{"formula": "monoclinic Al4PN2Sb", "sg": "Pm", "xc": "SevenNet-0 (machine-learned potential)", "incompressibility [GPa]": 90}
{"formula": "trigonal Ir3ZrY2", "sg": "P-3m1", "xc": "PET-OMat-S (machine-learned potential)", "ΔHf [eV atom⁻¹]": -0.8}
{"formula": "tetragonal Mo2SrBaO8", "sg": "I-4m2", "xc": "GGA-PBEsol", "Hill-averaged shear modulus GH [GPa]": 18.58, "E_VRH [GPa]": 50.58, "elastic stiffness constant C11 [GPa]": 110.8, "elastic stiffness constant C12 [GPa]": 21.70, "elastic stiffness constant C13 [GPa]": 36.49, "elastic stiffness constant C33 [GPa]": 144.6}
{"formula": "cubic InNiIrSc", "sg": "F-43m", "xc": "GGA-PBEsol", "atomic volume [Å³ per atom]": 16}